formula & space group & theory & remark & result \\
\hline
Si$_{2}$Se$_{3}$S & C2, #5 & PET-OMAD-S+D3(BJ) (machine-learned potential) & doubtful: it relaxed to a cell whose proportions differ from the given one's by over 8% & G$_{VRH}$ 19.87 GPa; Young's modulus (Voigt–Reuss–Hill average) 48.39 GPa; highest Gamma-point phonon wavenumber of the calculated cell 504.1 cm⁻¹; alloy formation enthalpy from the I$\bar{4}$2d parent compounds SiS$_{2}$ and SiSe$_{2}$ 5.400 meV/atom; Poisson's ratio (Voigt–Reuss–Hill average) 0.218; polycrystalline P-wave velocity 3.708 km/s \\
Rh3Ge2 & P-3m1 & PET-MAD-S 1.6 (machine-learned potential) & - & G$_{VRH}$ 74.27 GPa; Young's modulus (Voigt–Reuss–Hill average) 196.2 GPa; elastic stiffness constant C$_{11}$ 291.6 GPa; elastic stiffness constant C$_{12}$ 135.1 GPa; elastic stiffness constant C$_{13}$ 145.3 GPa; elastic stiffness constant C$_{33}$ 221.2 GPa \\
NaAgC$_{2}$ & P4/mmm, #123 & PET-MAD-S 1.6 (machine-learned potential) & - & G$_{VRH}$ 21.37 GPa; Young's modulus (Voigt–Reuss–Hill average) 54.80 GPa; elastic stiffness constant C$_{11}$ 40.97 GPa; elastic stiffness constant C$_{12}$ 17.69 GPa; elastic stiffness constant C$_{13}$ 4.93 GPa; elastic stiffness constant C$_{33}$ 367.2 GPa \\
CdZnHg$_{2}$STe$_{3}$ & Amm2, #38 & Stillinger-Weber (force field) & - & G$_{VRH}$ 18.97 GPa; Young's modulus (Voigt–Reuss–Hill average) 50.31 GPa; highest Gamma-point phonon wavenumber of the calculated cell 343.1 cm⁻¹; alloy formation enthalpy from the Amm2 parent compounds CdHg$_{3}$STe$_{3}$ and CdZn$_{3}$STe$_{3}$ 0.653 meV/atom; Poisson's ratio (Voigt–Reuss–Hill average) 0.326; polycrystalline P-wave velocity 3.273 km/s \\